Ni2Co3AgAl6 [P-3m1, trigonal]; PBE; density 6.196 g/cm³; mean distance to the nearest neighbour 2.474 Å; lattice constant a 4.125 Å; lattice constant c 10.26 Å; mean distance from the Ni site to its 8 nearest neighbours 2.502 Å